| crystal | space group | case | theory | remark | ²⁹Si principal hyperfine coupling constant (smallest in magnitude) [MHz] | ²⁹Si hyperfine parameter A_2 (principal values ordered by magnitude) [MHz] | ²⁹Si HF tensor principal value A_ii (largest in magnitude) [MHz] |
|---|---|---|---|---|---|---|---|
| α-quartz SiO2 | P3221 | N on O's site next to Zr on Si's site, charge +2, spin 1/2, about C1 symmetry, nucleus: Si with 4 O at 1.58 to 1.74 Å, 2.74 Å from the atom with the most spin | HSE | the isotropic part lacks core polarization | 3.42 | 6.79 | 6.92 |
| 3C-silicon carbide | - | Si-on-C antisite defect (Si_C), 3C polytype, charge +1, spin 1/2, about Cs symmetry, nucleus: Si with 3 C at 1.86 to 1.88 Å and 1 Si at 2.16 Å, 2.16 Å from the atom with the most spin, mean of 2 alike | HSE | the isotropic part lacks core polarization | 1.43 | 9.94 | 10.6 |